Calculated properties

NaLiOsBr6 (P-31c)
functional: r2SCAN+rVV10
electron occupation of the 5d subshell per osmium atom: 6.3
band center ε_5d − E_VBM of occupied Os states: -3.28 eV
electron occupation of the 4p subshell per bromine atom: 5.4
band center ε_4p − E_VBM of occupied Br states: -2.83 eV

SrBiBSe4 (No. 12)
functional: r2SCAN+rVV10
electron occupation of the 6s subshell per bismuth atom: 1.9
band center ε_6s − E_VBM of occupied Bi states: -10.43 eV
electron occupation of the 6p subshell per bismuth atom: 2.4
electron occupation of the 2p subshell per boron atom: 2.3
electron occupation of the 4p subshell per selenium atom: 4.6
band center ε_4p − E_VBM of occupied Se states: -2.34 eV

BaPdSb2 (No. 63)
functional: r2SCAN+rVV10
electron occupation of the 5p subshell per antimony atom: 3.8
centroid of the occupied Sb 5p PDOS (E_F = 0): -2.94 eV

InTe3 (No. 63)
functional: r2SCAN+rVV10
electron occupation of the 5s subshell per indium atom: 1.3
centroid of the occupied In 5s PDOS (E_F = 0): -5.41 eV
electron occupation of the 5p subshell per indium atom: 1.7
electron occupation of the 5s subshell per tellurium atom: 1.8
centroid of the occupied Te 5s PDOS (E_F = 0): -11.43 eV
electron occupation of the 5p subshell per tellurium atom: 4.1